Calculated properties

1. ligand-exchange pathway from TaH3Br2 + SiH4 to TaH4Br + SiH3Br in the gas phase: ωB97X-D3(BJ) ΔS_rxn at 298 K and 1 bar 18.5 J/(mol K), zero-point energy correction to the reaction enthalpy -4.5 kJ/mol
2. freestanding (112)-oriented tetragonal HfO2 (P42/nmc) thin film with a thickness of 7 cation layers, hkl relative to a 3.6 Å × 3.6 Å × 5.2 Å cell, unpassivated: r2SCAN on r2SCAN+rVV10 geometries (remark: not checked against measurements) E_surf (mean of both faces) 1.69 J m-2, magnitude of the vacuum potential step across the slab 0.00 eV
3. rearranged form of α-cristobalite SiO2(101) with NH2, after adsorbing 2.5 HF per nm², reaction HF(g) → HF(surface, split or whole), 1.63 nm² cell: rev-vdW-DF2//r2SCAN+rVV10 (remark: not checked against measurements; the surface is metastable, as it has a lower form) mean energy of reaction for building up this coverage from zero -1.18 eV, incremental reaction energy, averaged from 1.2 per nm² up to this coverage -1.28 eV
4. near-interfacial In_i defect in an a-Al2O3/a-InGaZn4O7 stack, 4.6 Å into the amorphous Al2O3 from interface 1, bonded to 5 O at charge +3, bonded to 1 Al + 3 O at charge +1: HSE06 hybrid DFT (remark: one site in one model; one charge is only metastable; includes a wider rearrangement of the stack; not converged with the cell's size; this method missed its lab check; includes rebonding) configuration coordinate displacement ΔQ for the +3/+1 transition 20.7 amu^½ Å
5. In-Ga-Zn oxide (amorphous, 2:1:3 metal atomic ratio), Zn atom (bonded to 4 O; 3.47 Å from the defect) at an O vacancy holding two H (charge 0; as two H on metals; the missing O was bonded to 3 In and 1 Zn; nearest metals In at 2.0 Å, Zn at 2.3 Å, In at 2.5 Å, In at 2.5 Å and Zn at 2.6 Å): r2SCAN meta-GGA (remark: not checked against measurements; a learned potential made the glass; with the core hole its sign may differ) initial-state Zn 1s core-level shift (CLS) from the mean Zn binding energy in the defect-free film 0.47 eV, Zn 1s binding energy shift in the initial-state approximation, relative to the same atom without the defect 0.04 eV
6. atomic Cl adsorbed on Si-terminated CoSi2(111) precovered with 3.6 CO per nm², 1.12 nm² cell: r2SCAN+rVV10//rev-vdW-DF2 (remark: the same calculation in rev-vdW-DF2 missed its lab check on clean surfaces) energy of adsorption (negative = exothermic) -3.25 eV, E_ads − E_ads(clean surface), positive if weaker 0.12 eV
7. HfZrO4 (P-1), Sr on Zr's site, an ordered alloy: r2SCAN with HSE06 band edges + a polaron self-interaction correction (remark: a charge may not be stable; the host's gap may be too narrow; the carriers probably lie mostly on the host's atoms) E(-/2-) - E_VBM 1.35 eV, E_CBM - E(-/2-) 4.03 eV
8. gaseous ZnClI, name: chloroiodozinc: G0W0@ωB97X-D3(BJ)//ωB97X-D3(BJ) ionisation energy of occupied level 1, counted from the highest, degenerate levels grouped 10.3 eV
9. hydroxylated α-Al2O3(0001), with 15.3 bridging OH per nm², band of the bend of OH bonded to two Al (mixed with the Al-O stretch of O bonded to two Al and Zn; the 3rd highest in wavenumber of 4 such; 4 modes per cell) at the reacting site after the step O-SiMe3* + ZnEt2 → O-ZnEt* + SiMe3Et (earlier: SiMe3(NMe2) binds at O-H and loses NMe2 as HNMe2), 1.4 nm² cell: rev-vdW-DF2 (remark: such values missed their lab check in r2SCAN+rVV10; the product may have lower forms; less sure, as it couples to atoms that were held) intensity-weighted mean harmonic frequency 788 1/cm
10. glassy Si2N2O, reaction Si-O + H2S → Si-SH + H-O of one molecule with one Si-O bond, product of attack on Si bonded to 1 O and 3 N at one representative 1.64 Å bond, displacing O bonded to 2 Si at 133° to that bond: r2SCAN+rVV10 (remark: a learned potential made the glass; the attacked bond doesn't fully break) internuclear distance r between the attacked silicon and the leaving oxygen 1.84 Å, Si(attacked)–S(molecule) distance 2.21 Å, r(S_mol···H_transferred) 3.55 Å, O(leaving)–H(transferred) distance 0.98 Å
11. AlI4* → AlI3* + I* on Al/Cu-terminated θ-CuAl2(101): rev-vdW-DF2 (remark: this method missed its lab check) activation energy from the adsorbed reactant 0.29 eV
12. aqueous cleavage of the Ge-Ge bond of GeH3-GeH3 (a cluster model of germanium) by HF2⁻ with NH4⁺, direct mechanism with no adduct intermediate, 3 additional explicit waters, preformed etchant complex at 1 mol/L: ωB97M-V/C-PCM//B3LYP-D4 (remark: this method missed its lab check) ΔGRC relative to isolated reactants (T = 25 °C) 43.0 kJ/mol, free-energy level of the transition state relative to the separated reactants, Ge-F bond making with Ge-Ge scission and H transfer, 25 °C 155.1 kJ/mol, ΔGPC relative to isolated reactants (T = 25 °C) 35.4 kJ/mol
13. Si–H bond cleavage in the silicon cluster model Si(SiH3)2(OH)-H by OH⁻ in aqueous solution, 3 additional explicit H₂O, etchant at 1 mol L⁻¹, associative reaction path: PBE0-D3(BJ)/SMD//B3LYP-D4 (remark: this method missed its lab check; the change with temperature is unreliable; rough, as its top isn't a saddle) log10 of the pseudo-first-order Eyring rate constant per bond in s⁻¹ at 80 °C and 1 mol/L etchant 4.6
14. interfacial Ag in the Ru(0001)/N-TiN(111) coincidence interface (N-terminated TiN), interfacial solute density of one atom per 1.01 nm², 16:13 surface cells in coincidence at 13.9°, TiN side strained by 0.3% and 0.3%: RPBE (remark: the same calculation in r2SCAN missed its lab check; an idealized interface, with no sites tried inside the TiN) ΔW_sep per solute atom (Rice-Wang), solute on the TiN fracture surface, negative for embrittlement -0.81 eV
15. InP (indium phosphide), hydrogen–silicon defect pair (H_i–Si_In), most stable geometry for each charge state: HSE06 hybrid DFT ΔE^f (q = 0, hydrostatic, ΔV/V0 = -1.5%) -92 meV, ΔE^f (q = 0, hydrostatic, ΔV/V0 = +1.5%) 83 meV, formation energy shift for q = 0 under -2% in-plane biaxial strain on (001), energetically preferred orientation -112 meV, formation energy shift for q = 0 under +2% in-plane biaxial strain on (001), energetically preferred orientation 104 meV, strain-induced shift in formation energy for the lowest-energy defect orientation, uniaxial stress along [110], -1% strain, q = 0 -30 meV, strain-induced shift in formation energy for the lowest-energy defect orientation, uniaxial stress along [110], +1% strain, q = 0 22 meV
16. clean (110) facet of RuAl, ordered monolayer of the phosphonic acid C8H19O3P (R-PO(OH)2 → RPO3* + H2, R = octyl), 3.99 × 10¹⁴ molecules/cm², 1 per cell: optB88-vdW on rev-vdW-DF2 geometries (remark: not checked against measurements; r2SCAN+rVV10's magnetism here may be an artefact; noisy by about 0.05 eV) substrate work function before coating 4.92 eV
17. elementary step CH3C(C)NCCH2* → CH3CC* + CH2CN* over Al/Cu-terminated η2-CuAl(001) with lattice axes ordered b < c < a: harmonic transition-state theory on rev-vdW-DF2 (remark: this method missed its lab check on barriers) lg(k_fwd/s⁻¹) at 200 °C 0.4, lg(k_fwd/s⁻¹) at 300 °C 2.9, lg(k_fwd/s⁻¹) at 400 °C 4.6, base-10 logarithm of the per-site reverse rate constant in s⁻¹ at 300 °C and unit coverages 1.1
18. In-Ga-Zn oxide (amorphous, 3:2:1 metal atomic ratio), In atom (bonded to 5 O; to 6 O without the defect; 2.34 Å from the defect) at an O vacancy (charge +2; the missing O was bonded to 4 In; nearest metals In at 2.3 Å, In at 2.4 Å, In at 2.6 Å, In at 2.7 Å and Ga at 3.3 Å): LAK on r2SCAN geometries (remark: such values missed their lab check, which had only other elements; a learned potential made the glass; the structure isn't a minimum in HSE06) ¹¹⁵In quadrupole coupling C_Q (eQV_zz/h) 75 MHz
19. Pd2Si (palladium silicide) (P-62m, No. 189), iridium at the silicon position (Ir_Si), lowest-energy inequivalent site, rich limits bounded by the elemental phases or spontaneous vacancy formation, competing compounds not considered: PBEsol on r2SCAN geometries (remark: not checked against measurements) defect formation energy of dissolved Ir, Pd-rich chemical potentials, bulk Ir reference 1.38 eV, defect formation energy of dissolved Ir, Si-rich chemical potentials, bulk Ir reference 3.67 eV
20. bare Mo(110), C atom (in C8H20N2Si; bonded to 3 H and C; 4.0 Å above the adsorbate-free surface's top heavy atom; one of 2 alike) of reacted SiH2(NEt2)2 (split into C8H21N2Si (on Mo) and H (on Mo)), coverage 0.65 per nm²: PBEsol ΔSCF on r2SCAN+rVV10 geometries (remark: its lab check passed, but had no case like this; other products may be lower) C 1s binding energy (referenced to the Fermi level, calibrated to one measured line) 284.60 eV
21. Ni (nickel), niobium-vacancy complex (Va_Ni–Nb_Ni), lowest-energy state along the hop path: GGA-PBEsol (remark: the same calculation in RPBE missed its lab check) relaxation volume 1.8 Å^3
22. GaN (gallium nitride), iron interstitial (Fe_i), defect conc. 1E20/cm3, q = +1, 3 unpaired e⁻, directional avg., excl. free-carrier scattering: PBEsol (partly with r2SCAN force constants) + T-matrix and Boltzmann transport (remark: the same calculation in r2SCAN missed its lab check on dopants that give free carriers; the defect's scattering is probably a little low; leaves out scattering by the defect's spin or reorientation) kL (T = 200 K) 123 W m-1 K-1, kL (T = 400 K) 70.7 W m-1 K-1, kL (T = 600 K) 52.1 W m-1 K-1
23. amorphous gallium zinc oxide with an atomic Ga:Zn ratio of 5:1, O atom (bonded to 2 Ga and 1 Zn; 2.93 Å from the defect) at two interstitial H from a split H2 (charge 0; as one H on metal and a hydroxyl; the metals nearest to either H are Ga at 1.6 Å, Ga at 2.4 Å, Ga at 2.5 Å, Zn at 2.8 Å and Ga at 3.0 Å): r2SCAN meta-GGA (remark: such values missed their lab check; a learned potential made the glass) ¹⁷O QCC (C_Q) 4.37 MHz, asymmetry parameter of the nuclear quadrupole interaction 0.65
24. BAs (F-43m), in compression along [100], other stresses relaxed: r2SCAN meta-GGA lateral strain in the [010] direction at 0.8% axial compression 0.2 %, lateral strain in the [010] direction at 2% axial compression 0.4 %, lateral strain in the [010] direction at 4% axial compression 0.9 %, lateral strain in the [010] direction at 6% axial compression 1.4 %, lateral strain in the [010] direction at 8% axial compression 2.0 %, lateral strain in the [010] direction at 10% axial compression 2.6 %
25. bixbyite In2O3 (Ia-3), C on O's site next to Ti on In's site, charge +2, spin 1/2, on the In site with 6 O at a mean 2.19 Å, about C1 symmetry, nucleus: In with 5 O at 2.12 to 2.16 Å, 3.46 Å from the atom with the most spin: r2SCAN on HSE06 geometries NQCC of ¹¹⁵In 229 MHz, net unpaired spin inside the atomic Voronoi polyhedron 0.006 electrons
26. In-Ga-Zn oxide (amorphous, 1:3:6 metal atomic ratio), Zn atom (bonded to 4 O; 3.85 Å from the defect) at interstitial H (charge +1; as a hydroxyl; nearest metals Zn at 2.5 Å, Zn at 2.5 Å, Zn at 2.6 Å, Ga at 3.1 Å and In at 3.6 Å): r2SCAN meta-GGA (remark: not checked against measurements; a learned potential made the glass; includes a lasting rearrangement of the glass; without the cell's charged background, about 0.2 eV higher per unit of positive charge; with the core hole its sign may differ) initial-state Zn 1s core-level shift (CLS) from the mean Zn binding energy in the defect-free film -0.36 eV, Zn 1s binding energy shift in the initial-state approximation, relative to the same atom without the defect 0.06 eV
27. amorphous SiBCN with 8 at.% H (Si28B24N54C8H10 model), reaction Si-N + CH3OH → Si-OCH3 + H-N of one molecule with one Si-N bond, attack at Si 4-fold coordinated by N, leaving N 3-fold coordinated by Si at 108° and 129° to the reacting bond, one 1.84 Å bond chosen for low TS and product energies: r2SCAN+rVV10 (remark: the glass is a bond-switching model; this glass's gap and easiest reactions may be those of defects) zero-point vibrational energy correction for the pre-reactive complex with respect to the separated molecule and glass 0.08 eV, zero-point correction to ETS, with the free gas and the empty glass as reference 0.04 eV, ZPE-corrected minus uncorrected reaction energy (both measured from the free gas and the empty glass) 0.10 eV
28. AlInP2 (P-4m2, No. 115), ruthenium at the aluminum position (Ru_Al): r2SCAN with HSE06 band edges (remark: a charge may not be stable) lowest charge state that is stable -2 e
29. tetragonal strontium titanate, copper at the titanium position (Cu_Ti), net magnetization 2 μB (q = -1), 1 μB (q = -2): HISS (remark: the carrier changes its orbital on the way; depends on the cell's size; may include a distortion of the host itself; such barriers missed their lab check, and real ones can be far lower) nonradiative electron capture barrier in the Marcus approximation, charge state -1 before capture 0.59 eV, classical hole-capture energy barrier from the crossing of the configuration-coordinate curves, initial charge -2 0.03 eV, Marcus activation energy for hole capture by the defect in charge state -2 0.02 eV
30. bare Co(0001), surface Co atom (bonded to 9 Co, and to I of the adsorbate; 0.1 Å above the adsorbate-free surface's top heavy atom; one of 4 alike) beside intact adsorbed SiH2I2, coverage 1.19 per nm²: PBEsol ΔSCF on r2SCAN+rVV10 geometries (remark: its lab check passed, but had no case like this; at best metastable, as a reacted form is lower; about the mean of a spin-split line) ΔEB(Co 2p3/2) relative to the substrate line -0.19 eV
31. reaction intermediate of RuHCl(CO)3 + BH3 → RuH2(CO)3 + BH2Cl (ligand exchange, gas phase), spin multiplicity 1, containing both the breaking and the forming bonds: ωB97X-D3(BJ) r(B–Cl) for the bond made in the reaction 1.90 Å, Mayer bond order (MBO) of the B–Cl bond created during the reaction 0.82
32. low-density amorphous InGaZnO4 (5.53 g/cm³), O atom (of those within 4 Å) whose 1s level changes most at an O vacancy (charge 0): r2SCAN ΔSCF (remark: not checked against measurements; a learned potential made the glass; some sites may ionize in a larger cell; some sites include a lasting rearrangement of the glass) average O 1s chemical shift from the mean oxygen binding energy in the defect-free film (32 sites) -0.09 eV, Eb(O 1s, lowest of 32 sites) − Eb(O 1s, defect-free film mean) -1.12 eV, O 1s BE shift vs. the defect-free film's O mean (highest of 32 sites) 1.25 eV, 1-standard-deviation spread of the O 1s XPS chemical shift over 32 sites 0.55 eV, O 1s core-level shift (CLS) from the mean O 1s binding energy of the defect-free film, averaged over the 5 sites with 2 In and 1 Ga nearest neighbours -0.20 eV